Simulation summary

r2SCAN+rVV10 gives the (100) surface of BiSb3O4(AsO4)4 (P1) an ionisation potential from a semi-local functional of 8.56 eV and an EA (semi-local DFT) of 6.39 eV.
r2SCAN+rVV10 predicts that a (010)-oriented surface of monoclinic Ni₂V₂O₇ (nickel pyrovanadate) (P2₁/c, no. 14) (remark: about 0.3 eV less on a face of like energy) has an ionisation potential from a semi-local functional of 7.66 eV and an EA (semi-local DFT) of 5.66 eV.
r2SCAN+rVV10 gives a (110)-oriented surface of tetragonal ordered ZnSn₀.₅Si₀.₅As₂ (I4̄, no. 82) (against: TiO2) an ionisation potential from a semi-local functional of 5.19 eV and an EA (semi-local DFT) of 4.16 eV.
r2SCAN+rVV10 gives a (001)-oriented surface of tetragonal Cd₁₀P₂O₄S₉F₄ (I4̄, no. 82) an ionisation potential from a semi-local functional of 7.55 eV and an EA (semi-local DFT) of 5.86 eV.